Formula & Space group & System & measured & Theory & Result \\
\hline
Cd$_{2}$SiS$_{4}$ & I$\bar{4}$2m, no. 121 & - & - & r2SCAN & unit-cell parameter a 5.978 angstrom; c 9.706 angstrom; calculated density 3.650 g/cm3; average distance from each atom to its closest neighbor 2.248 angstrom; distance from silicon to the closest atom in its first coordination shell 2.130 angstrom; distance from Si to its farthest first-shell neighbor 2.130 angstrom \\
Pb$_{2}$GeSn & Pmm2, no. 25 & at 1.5 GPa & - & r2SCAN & unit-cell parameter a 4.522 angstrom; unit cell dimension b 4.557 angstrom; c 13.20 angstrom; calculated density 7.395 g/cm3; average distance from each atom to its closest neighbor 2.753 angstrom; distance from tin to the closest atom in its first coordination shell 2.691 angstrom \\
hexagonal diamond Sn & P63/mmc & - & Sn (A5, I41/amd): density = 7.3 g/cm³ (298 K) & r2SCAN & unit-cell parameter a 4.628 angstrom; c 7.625 angstrom; calculated density 5.575 g/cm3; average distance from each atom to its closest neighbor 2.839 angstrom; average distance d$_{avg}$ from Sn to the 4 nearest atoms 2.842 angstrom \\
TaVCu$_{6}$Zn$_{4}$ & I4/mmm, no. 139 & at 15 GPa & - & r2SCAN & unit-cell parameter a 3.651 angstrom; c 21.25 angstrom; calculated density 10.25 g/cm3; average distance from each atom to its closest neighbor 2.509 angstrom; distance from copper to the closest atom in its first coordination shell 2.494 angstrom; distance from Cu to its farthest first-shell neighbor 2.641 angstrom \\
TaCo$_{2}$Ga & I4/mmm, no. 139 & - & - & r2SCAN & unit-cell parameter a 4.181 angstrom; c 5.909 angstrom; calculated density 11.85 g/cm3; average distance from each atom to its closest neighbor 2.560 angstrom; average distance d$_{avg}$ from Ta to the 8 nearest atoms 2.560 angstrom \\
In2Ga3BP6 & Pmm2 & - & - & r2SCAN & unit-cell parameter a 3.819 angstrom; unit cell dimension b 3.819 angstrom; c 16.77 angstrom; calculated density 4.316 g/cm3; average distance from each atom to its closest neighbor 2.340 angstrom \\
Nb$_{3}$MoRu$_{2}$ & Cmmm, no. 65 & -1.5% biaxial strain in the (001) plane & - & r2SCAN & unit-cell parameter a 4.417 angstrom; unit cell dimension b 13.28 angstrom; c 3.230 angstrom; calculated density 10.11 g/cm3; average distance from each atom to its closest neighbor 2.725 angstrom; distance from niobium to the closest atom in its first coordination shell 2.715 angstrom \\
Hg$_{2}$Zn$_{3}$Se$_{4}$Te & R3m, no. 160 & - & - & r2SCAN & unit-cell parameter a 4.209 angstrom; c 51.92 angstrom; calculated density 6.510 g/cm3; average distance from each atom to its closest neighbor 2.539 angstrom; distance from mercury to the closest atom in its first coordination shell 2.640 angstrom; distance from Hg to its farthest first-shell neighbor 2.656 angstrom \\